Computed values

formula & symmetry & case & theory & result \\
\hline
VP2O7 & Fdd2 & - & r2SCAN+U & density 2.91 g/cm³; energy above competing phases 28 meV/atom \\
monoclinic Tm₃O₄F & C2/m, #12 & - & r²SCAN & shear modulus 69 GPa; Young's modulus 179 GPa \\
rhombohedral titanium diselenide & R3̄m, #166 & wavelength: 700, thickness: 10 & r2SCAN+D4 & reflectance at 700 nm 53 %; plasmonic quality −ε1/ε2 at 700 nm 0.33; lightness L* 62; redness a* 19; yellowness b* 8; chroma C* 21 \\
Be2PN3 & Cmc21 & - & r²SCAN & formation energy -1.17 eV/atom \\